DFT results

Ba₃Au₂Zn₂Sb₄ in No. 164; r²SCAN+rVV10; antimony 5s occupation number per atom 1.8; Sb 5s-band center vs. E_F (occupied states) -9.60 eV; antimony 5p occupation number per atom 4.6; Sb 5p-band center vs. E_F (occupied states) -2.66 eV
BaSr₂(AsO₄)₂ in No. 166; DFT-r2SCAN; barium 5p occupation number per atom 5.9; occupied Ba 5p band centre relative to the VBM -9.55 eV; arsenic 4s occupation number per atom 0.5; occupied As 4s band centre relative to the VBM -7.41 eV; arsenic 4p occupation number per atom 1.2; occupied As 4p band centre relative to the VBM -4.00 eV
La₃ZnGe₃ in No. 44; DFT-r2SCAN; germanium 4s occupation number per atom 1.4; Ge 4s-band center vs. E_F (occupied states) -8.59 eV; germanium 4p occupation number per atom 3.0; Ge 4p-band center vs. E_F (occupied states) -2.49 eV
C₁₂H₈Br₂N₂O₂Os in No. 7; r²SCAN+rVV10; carbon 2p occupation number per atom 2.5; occupied C 2p band centre relative to the VBM -5.56 eV; oxygen 2p occupation number per atom 4.4; occupied O 2p band centre relative to the VBM -6.39 eV; bromine 4p occupation number per atom 5.5; occupied Br 4p band centre relative to the VBM -1.68 eV
ScCoRuP₂ in No. 119; DFT-r2SCAN; phosphorus 3p occupation number per atom 3.6; P 3p-band center vs. E_F (occupied states) -5.80 eV
UPt in Cmcm; DFT-r2SCAN; uranium 6d occupation number per atom 2.6; U 6d-band center vs. E_F (occupied states) -2.96 eV; uranium 5f occupation number per atom 2.9; U 5f-band center vs. E_F (occupied states) -0.68 eV; platinum 5d occupation number per atom 8.7; Pt 5d-band center vs. E_F (occupied states) -4.00 eV
Zr2Pt9Cu in P4/mmm; DFT-r2SCAN; zirconium 4d occupation number per atom 2.9; Zr 4d-band center vs. E_F (occupied states) -3.74 eV; platinum 5d occupation number per atom 8.9; Pt 5d-band center vs. E_F (occupied states) -3.51 eV; copper 3d occupation number per atom 9.8; Cu 3d-band center vs. E_F (occupied states) -1.97 eV
Y5GeBi4 in I4/m; r²SCAN+rVV10; yttrium 4d occupation number per atom 1.9; germanium 4s occupation number per atom 1.4; Ge 4s-band center vs. E_F (occupied states) -7.45 eV; germanium 4p occupation number per atom 3.3; Ge 4p-band center vs. E_F (occupied states) -1.03 eV; bismuth 6s occupation number per atom 1.6
Rb₂SbF₅ in No. 63; DFT-r2SCAN; rubidium 4p occupation number per atom 6.0; occupied Rb 4p band centre relative to the VBM -8.69 eV; antimony 5s occupation number per atom 1.6; occupied Sb 5s band centre relative to the VBM -5.14 eV; antimony 5p occupation number per atom 1.3; occupied Sb 5p band centre relative to the VBM -3.65 eV
Cs₄Pa₃Si₄O₁₇ in No. 12; DFT-r2SCAN; cesium 5p occupation number per atom 5.9; Cs 5p-band center vs. E_F (occupied states) -10.06 eV; protactinium 6d occupation number per atom 1.6; Pa 6d-band center vs. E_F (occupied states) -6.45 eV; protactinium 5f occupation number per atom 1.6; Pa 5f-band center vs. E_F (occupied states) -4.29 eV
Ag4SeF in P21/m; DFT-r2SCAN; silver 4d occupation number per atom 9.8; Ag 4d-band center vs. E_F (occupied states) -3.82 eV; selenium 4p occupation number per atom 4.8; Se 4p-band center vs. E_F (occupied states) -2.77 eV; fluorine 2p occupation number per atom 5.7; F 2p-band center vs. E_F (occupied states) -4.29 eV
Ba₂CeCo₂O₆ in No. 12; r²SCAN+U; barium 5p occupation number per atom 5.9; occupied Ba 5p band centre relative to the VBM -11.60 eV; cerium 5d occupation number per atom 1.5; occupied Ce 5d band centre relative to the VBM -3.38 eV; cerium 4f occupation number per atom 0.9; occupied Ce 4f band centre relative to the VBM -1.78 eV
Li₂TlNp₃Se₆ in No. 12; r²SCAN+rVV10; selenium 4p occupation number per atom 4.6; occupied Se 4p band centre relative to the VBM -3.08 eV
Sc₃Ni₃In in No. 63; DFT-r2SCAN; indium 5p occupation number per atom 2.8; In 5p-band center vs. E_F (occupied states) -2.92 eV
Zr₁₂Al₃Sb in No. 47; DFT-r2SCAN; zirconium 4d occupation number per atom 3.1; Zr 4d-band center vs. E_F (occupied states) -1.44 eV; aluminum 3p occupation number per atom 2.5; Al 3p-band center vs. E_F (occupied states) -2.11 eV; antimony 5s occupation number per atom 1.5; Sb 5s-band center vs. E_F (occupied states) -10.44 eV
ScHfNi2Ga4 in Amm2; DFT-r2SCAN; scandium 3d occupation number per atom 1.9; Sc 3d-band center vs. E_F (occupied states) -2.20 eV; hafnium 5d occupation number per atom 3.1; Hf 5d-band center vs. E_F (occupied states) -2.64 eV; nickel 3d occupation number per atom 8.8; Ni 3d-band center vs. E_F (occupied states) -2.32 eV
SrRh₆Sn₃Si in No. 187; DFT-r2SCAN; silicon 3p occupation number per atom 2.6; Si 3p-band center vs. E_F (occupied states) -4.36 eV
SrGa2Se4 in I422; r²SCAN+rVV10; gallium 4s occupation number per atom 1.0; occupied Ga 4s band centre relative to the VBM -6.66 eV; gallium 4p occupation number per atom 1.7; selenium 4p occupation number per atom 4.7; occupied Se 4p band centre relative to the VBM -1.86 eV
MnPd₇Sb₂ in No. 139; DFT-r2SCAN; manganese 3d occupation number per atom 5.4; Mn 3d-band center vs. E_F (occupied states) -3.02 eV; palladium 4d occupation number per atom 9.4; Pd 4d-band center vs. E_F (occupied states) -3.03 eV; antimony 5s occupation number per atom 1.6; Sb 5s-band center vs. E_F (occupied states) -10.20 eV
LaNbPO in No. 129; DFT-r2SCAN; phosphorus 3p occupation number per atom 3.7; P 3p-band center vs. E_F (occupied states) -3.27 eV; oxygen 2p occupation number per atom 4.6; O 2p-band center vs. E_F (occupied states) -3.73 eV
Zr₂Te₂Se in No. 164; r²SCAN+rVV10; zirconium 4d occupation number per atom 3.1; Zr 4d-band center vs. E_F (occupied states) -3.15 eV; tellurium 5s occupation number per atom 1.8; Te 5s-band center vs. E_F (occupied states) -11.27 eV; tellurium 5p occupation number per atom 4.3; Te 5p-band center vs. E_F (occupied states) -2.82 eV
Ca₁₂Au₆Al in No. 204; DFT-r2SCAN; gold 5d occupation number per atom 9.8; Au 5d-band center vs. E_F (occupied states) -4.82 eV; aluminum 3p occupation number per atom 3.7; Al 3p-band center vs. E_F (occupied states) -0.99 eV
Cs₃Pb₂PaTe₆ in No. 12; r²SCAN+rVV10; cesium 5p occupation number per atom 6.0; occupied Cs 5p band centre relative to the VBM -8.56 eV; lead 6s occupation number per atom 2.0; occupied Pb 6s band centre relative to the VBM -7.00 eV; lead 6p occupation number per atom 1.7; protactinium 6d occupation number per atom 2.8
Sc₂AuGa in No. 225; DFT-r2SCAN; gallium 4p occupation number per atom 2.8; Ga 4p-band center vs. E_F (occupied states) -2.39 eV